Calculated properties

Formula; Space group; Case; Method; Remark; Result
trigonal Sr2Ga2Ta2O9; P-3m1; -; r²SCAN; -; atomic volume 12 Å³ per atom
triclinic Fe11V8O30; P-1; -; r²SCAN+U; -; "G 81 GPa; tensile modulus 210 GPa"
trigonal Sn2C; P-3m1; -; r²SCAN; the magnetic order is undecided; "largest site-resolved magnetic moment 0.20 Bohr magnetons; μ0M 0.00 T; abs((N_↑ − N_↓)/(N_↑ + N_↓)) at EF 0.00 %; lowest energy among non-FM spin configurations, referenced to FM -1 meV per magnetic atom"
hexagonal Zn3O2S; P61; -; r²SCAN+rVV10; -; calculated band gap 1.3 eV
ZrFeCo4Al2; I41/amd; (110) surface; r²SCAN; -; surface energy per unit area 2.3 J m-2
Li4Mn3Ga2Te9; C2; -; r²SCAN; -; net magnetic moment μ 0.7 μ_B/atom
orthorhombic Hf2Mn4Zn3C3; Cmcm; double counting: fixed, bands: r2scan, kelvin: 600; r²SCAN+DMFT at 600 K with a fixed double counting, paramagnetic; -; "band gap of the paramagnetic state from DMFT 0.0 eV; largest dynamically screened local magnetic moment along a single axis in the paramagnetic phase (DMFT) 0.77 Bohr magnetons; maximum instantaneous local moment along a single axis (DMFT) 2.09 Bohr magnetons"
Ti4Mn3Al; P4/mmm; -; r²SCAN; -; atomic volume 14 Å³ per atom